Relaxed structures from a DFT study of the reaction CBr4(g) → CBr3* + Br* (dissociative adsorption; CBr3 goes to the Sb atom and Br to the In atom) at two bonded surface atoms (bare In and bare Sb) on clean InSb(110)

They can include metastable forms and reference structures, such as a clean host or a free molecule. Learned potentials proposed many of the starting structures, and made any amorphous part.

A slab (Br4CH12In30Sb30), relaxed in r2SCAN+rVV10 with the first 24 atoms held:
77
Lattice="13.8336 0 0 0 13.0424 0 0 0 27.5" pbc="T T F"
H 0 1.01 6
H 4.611 1.01 6
H 9.222 1.01 6
H 2.306 3.898 6.024
H 6.917 3.898 6.024
H 11.528 3.898 6.024
H 0 7.532 6
H 4.611 7.532 6
H 9.222 7.532 6
H 2.306 10.419 6.024
H 6.917 10.419 6.024
H 11.528 10.419 6.024
In 0 0 7.429
In 4.611 0 7.429
In 9.222 0 7.429
Sb 2.306 4.891 7.429
Sb 6.917 4.891 7.429
Sb 11.528 4.891 7.429
In 0 6.521 7.429
In 4.611 6.521 7.429
In 9.222 6.521 7.429
Sb 2.306 11.412 7.429
Sb 6.917 11.412 7.429
Sb 11.528 11.412 7.429
In 2.305 3.171 9.695
In 6.92 3.164 9.686
In 11.529 3.16 9.676
In 2.306 9.678 9.674
In 6.909 9.679 9.679
In 11.539 9.686 9.686
Sb 0.003 1.533 9.757
Sb 4.611 1.534 9.757
Sb 9.223 1.527 9.76
Sb 0.005 8.047 9.767
Sb 4.609 8.045 9.763
Sb 9.225 8.066 9.751
Sb 6.932 4.779 12.021
Sb 11.533 4.791 11.993
In 4.614 6.405 12.045
In 9.229 6.427 12.026
Sb 2.304 11.262 12.024
Sb 6.909 11.259 12.034
Sb 11.533 11.268 12.046
In 0.006 12.911 12.015
In 4.607 12.906 12.014
In 9.215 12.895 12.015
Sb 2.308 4.763 12.051
In 0.014 6.423 12.061
Sb 9.208 1.533 14.282
Sb -0.001 1.575 14.27
Sb 4.618 1.591 14.255
In 11.505 3.18 14.325
Sb 4.608 8.062 14.342
Sb 9.235 8.062 14.338
In 6.928 3.215 14.402
Sb 13.823 8.039 14.382
In 2.293 9.693 14.41
In 6.923 9.701 14.431
In 2.301 3.222 14.458
In 11.541 9.715 14.45
In 4.579 5.915 16.137
In 9.206 5.891 16.105
In 4.757 12.528 16.057
In 9.278 12.457 16.102
In 13.805 12.504 16.082
In 13.801 5.922 16.237
Sb 2.371 11.234 16.79
Sb 11.469 4.421 16.863
Sb 6.893 4.528 16.922
Sb 6.972 11.074 16.929
Sb 2.294 4.518 16.98
Sb 11.562 11.07 16.959
Br 1.115 9.295 18.806
Br 12.758 6.909 18.854
C 0.017 8.132 20.027
Br 12.637 9.207 21.076
Br 1.159 7.062 21.157

A slab (Br4CH12In30Sb30), relaxed in r2SCAN+rVV10 with the first 24 atoms held:
77
Lattice="13.8336 0 0 0 13.0424 0 0 0 27.5" pbc="T T F"
H 0 1.01 6
H 4.611 1.01 6
H 9.222 1.01 6
H 2.306 3.898 6.024
H 6.917 3.898 6.024
H 11.528 3.898 6.024
H 0 7.532 6
H 4.611 7.532 6
H 9.222 7.532 6
H 2.306 10.419 6.024
H 6.917 10.419 6.024
H 11.528 10.419 6.024
In 0 0 7.429
In 4.611 0 7.429
In 9.222 0 7.429
Sb 2.306 4.891 7.429
Sb 6.917 4.891 7.429
Sb 11.528 4.891 7.429
In 0 6.521 7.429
In 4.611 6.521 7.429
In 9.222 6.521 7.429
Sb 2.306 11.412 7.429
Sb 6.917 11.412 7.429
Sb 11.528 11.412 7.429
In 2.304 3.161 9.68
In 6.918 3.166 9.689
In 11.53 3.168 9.688
In 2.304 9.688 9.69
In 6.918 9.683 9.679
In 11.529 9.686 9.686
Sb -0.001 1.531 9.758
Sb 4.611 1.533 9.757
Sb 9.225 1.534 9.759
Sb 0 8.052 9.762
Sb 4.611 8.056 9.754
Sb 9.224 8.054 9.758
Sb 2.303 4.756 12.023
Sb 6.919 4.758 12.038
Sb 11.526 4.763 12.036
In 0.002 6.404 12.036
In 4.608 6.391 12.01
In 9.221 6.403 12.028
Sb 2.305 11.275 12.046
Sb 6.92 11.284 12.019
Sb 11.529 11.277 12.037
In 0.001 12.919 12.025
In 4.61 12.92 12.023
In 9.226 12.924 12.027
Sb 9.211 1.543 14.319
Sb 0.002 1.568 14.293
Sb 4.618 1.553 14.302
Sb 0.01 8.064 14.33
Sb 4.606 8.06 14.282
Sb 9.221 8.068 14.316
In 2.318 3.205 14.416
In 6.916 3.209 14.441
In 11.519 3.192 14.421
In 2.313 9.718 14.446
In 6.907 9.706 14.391
In 11.534 9.707 14.424
In 0.008 5.901 16.107
In 9.221 5.924 16.113
In 9.232 12.421 16.095
In 4.592 12.452 16.092
In 13.817 12.472 16.082
In 4.619 6.016 16.199
Sb 2.323 4.537 16.915
Sb 11.525 4.539 16.929
Sb 6.914 4.558 16.941
Sb 2.282 11.105 16.934
Sb 6.897 11.057 16.893
Sb 11.539 11.061 16.928
Br 4.852 8.36 18.375
Br 1.833 7.796 19.325
C 3.695 7.701 19.853
Br 4.191 5.88 20.276
Br 3.991 8.853 21.379
